{"formula": "interstitial-type O defect near the boundary of non-crystalline HfO2 on non-crystalline SiO2", "case": "defect bonded to 1 Hf and 1 Si at q = 0 and to 2 Hf and 1 Si at q = -2, located in amorphous SiO2 0.7 Å from interface 2", "xc": "TASK", "remark": "one site in one model; the defect moves or rebonds away from this site; its depth differs with its charge; the same calculation in HSE06 missed its lab check", "(0/-2) charge transition level above the a-HfO2 VBM [eV]": 1.11}
{"formula": "O vacancy in the vicinity of the a-Al2O3/a-HfO2 interface", "case": "layer: amorphous Al2O3, distance from interface 2: 1.0 Å, bonded atoms: 2 Al + 1 Hf", "xc": "HISS", "remark": "one site in one model; a metastable level in HSE06; the same calculation in HSE06 missed its lab check", "(+1/0) charge transition level above the a-HfO2 VBM [eV]": 4.06}